Computed values

- polar Pca2₁ phase of ZrO2 with 6.25 cat.% Mg and compensating vacancies on 3.12% of O sites, lattice-matched to the polar phase's (111) plane under +2% biaxial strain, own minimum-energy orientation, cation disorder from a single Zr30Mg2O62 SQS: GGA-PBEsol (remark: not checked against measurements; the best-oriented polar phase is strongly distorted) E − E(monoclinic film) -12.5 meV per formula unit
- ZrO2 in the tetragonal P42/nmc structure with Ga replacing 12.5% of the cations, charge-balanced by vacancies on 3.12% of the O sites, lattice-matched to the polar phase's (001) plane under -2% biaxial strain, own minimum-energy orientation, cation disorder from a single Zr28Ga4O62 SQS: LDA (remark: the same calculation in r2SCAN+rVV10 missed its lab check; the tetragonal cell is distorted, and is tetragonal only on average) E − E(monoclinic film) -27.4 meV per formula unit